Simulation summary

[r²SCAN+rVV10, from the optical spectrum] Ta2SiCS4 (P-3m1): plasma energy of the free electrons = 3.11 eV
[PBEsol, from the optical spectrum] Sc2SF2 (P-3m1), wavelength: 633, thickness: 10: plasma energy of the free electrons = 2.80 eV
[r²SCAN+rVV10, from the optical spectrum] Cu4KS3 (P4/mmm): plasma energy of the free electrons = 2.23 eV
[r²SCAN, from the optical spectrum] PbNbS2 (P63/mmc): plasma energy of the free electrons = 4.39 eV
[r²SCAN, from the optical spectrum] GeLiZn2 (Fm-3m): plasma energy of the free electrons = 7.93 eV
[r²SCAN, from the optical spectrum] AuLiSn (F-43m): plasma energy of the free electrons = 7.23 eV
[r²SCAN, from the optical spectrum] NiScSi2 (Cmcm): plasma energy of the free electrons = 4.59 eV
[r²SCAN, from the optical spectrum] Au5Cd (C2/m): plasma energy of the free electrons = 8.40 eV